crystal & case & method & remark & result \\
\hline
adsorbed AlH2F on Al/Ni-terminated NiAl(110) & - & detailed balance with unit sticking on optB88-vdW//rev-vdW-DF2 & the same calculation in rev-vdW-DF2 missed its lab check on binding energies & log10 of the thermal desorption rate constant k_des in s⁻¹ at 200 °C -2.7; log10 of the thermal desorption rate constant k_des in s⁻¹ at 300 °C 0.7; log10 of the thermal desorption rate constant k_des in s⁻¹ at 400 °C 3.1 \\
an extra Mo atom in organosilicate glass (SiCOH) with CH2 as a quarter of its bridges & charge +1, Fermi level at mid-gap, mean over cells' lowest sites & r2SCAN+rVV10 on r2SCAN geometries & not checked against measurements; the glass is a bond-switching model & insertion energy relative to bulk Mo 4.57 eV; solution energy referenced to the isolated Mo atom -1.42 eV \\